Computed values

Q: What does DFT (r2SCAN) give for a free-standing 3.03 nm thick (0001) film of TaN (tantalum nitride) (P-6m2) (21 atomic planes, both outermost planes Ta, [11-20] transport at 300 K, from projections onto atom-centered spheres) (remark: magnetic here, unlike the bulk, perhaps spuriously; functionals differ widely on its moments; another spin state competes)?
A: The G_surf/G_total (ballistic, surface states having over 75% of their weight within 5 Å of the surface) is 87 %.